First-principles data

compound; symmetry; theory; result
As2 Cs1 O8 Sb1; P3̄, trigonal; DFT (r2SCAN); "average QTAIM charge of Cs 0.92 e; average QTAIM charge of Sb 3.20 e; average QTAIM charge of As 2.85 e; average QTAIM charge of O -1.23 e"
Ba1 Ge3 Sr1; Cmmm, orthorhombic; DFT (r2SCAN); "average QTAIM charge of Ba 1.25 e; average QTAIM charge of Sr 1.42 e; average QTAIM charge of Ge -0.89 e"
B1 Ni1 Rh1; Fdd2, orthorhombic; DFT (r2SCAN); "average QTAIM charge of Ni 0.18 e; average QTAIM charge of Rh -0.23 e; average QTAIM charge of B 0.04 e"
Hf1 Ru2 Zn1; P4/mmm, tetragonal; DFT (r2SCAN); "average QTAIM charge of Hf 1.60 e; average QTAIM charge of Ru -0.88 e; average QTAIM charge of Zn 0.15 e"
F1 I1 Te1 Tl4; P2₁/m, monoclinic; r²SCAN+rVV10; "average QTAIM charge of Tl 0.55 e; average QTAIM charge of Te -0.79 e; average QTAIM charge of I -0.61 e; average QTAIM charge of F -0.79 e"
Rb2Cr2GeSe6; C2/m; r²SCAN+rVV10; "average QTAIM charge of Rb 0.80 e; average QTAIM charge of Cr 1.28 e; average QTAIM charge of Ge 1.08 e; average QTAIM charge of Se -0.87 e"
CH₇N₃O₄S; P2₁/c, monoclinic; r²SCAN+rVV10; "average QTAIM charge of C 1.85 e; average QTAIM charge of H 0.52 e; average QTAIM charge of O -1.40 e; average QTAIM charge of N -1.31 e; average QTAIM charge of S 4.04 e"
Au3 Ga2 Sr1; C2/m, monoclinic; DFT (r2SCAN); "average QTAIM charge of Sr 1.45 e; average QTAIM charge of Au -0.76 e; average QTAIM charge of Ga 0.41 e"
Ba4 Mn1 O12 Pa3; Im3̄m, cubic; DFT (r2SCAN); "average QTAIM charge of Ba 1.59 e; average QTAIM charge of Mn 1.53 e; average QTAIM charge of Pa 2.77 e; average QTAIM charge of O -1.35 e"
Ca2Ni4ZnGa3; P-4m2; DFT (r2SCAN); "average QTAIM charge of Ca 1.41 e; average QTAIM charge of Ni -0.59 e; average QTAIM charge of Zn -0.03 e; average QTAIM charge of Ga -0.13 e"
Ag2 Y1 Zn1; Cmcm, orthorhombic; DFT (r2SCAN); "average QTAIM charge of Y 1.69 e; average QTAIM charge of Ag -0.70 e; average QTAIM charge of Zn -0.28 e"
Au5 Ba2 In3; Ibam, orthorhombic; DFT (r2SCAN); "average QTAIM charge of Ba 1.37 e; average QTAIM charge of Au -0.83 e; average QTAIM charge of In 0.47 e"
Ni1 Rh2 W1; Pmmn, orthorhombic; DFT (r2SCAN); "average QTAIM charge of W 1.06 e; average QTAIM charge of Ni -0.08 e; average QTAIM charge of Rh -0.49 e"
RhPd3Sn4; Pm; DFT (r2SCAN); "average QTAIM charge of Rh -0.70 e; average QTAIM charge of Pd -0.59 e; average QTAIM charge of Sn 0.61 e"
B2 La1 Rh1 Ru2; Cmmm, orthorhombic; DFT (r2SCAN); "average QTAIM charge of La 1.41 e; average QTAIM charge of Ru -0.26 e; average QTAIM charge of Rh -0.39 e; average QTAIM charge of B -0.25 e"
Ca3Pt4Ga4; I-43m; DFT (r2SCAN); "average QTAIM charge of Ca 1.44 e; average QTAIM charge of Pt -1.37 e; average QTAIM charge of Ga 0.29 e"